Computed values

DFT-PBEsol gives the (001) surface of Y2Pt in Pnma (4.4 Å film) a calculated energy band gap of 0.00 eV.

HSEsol gives a (100) film of NbPd (about 9 Å thick (on the ordered crystal's own axes), with Ta for the outermost Nb) a calculated energy band gap of 0.00 eV.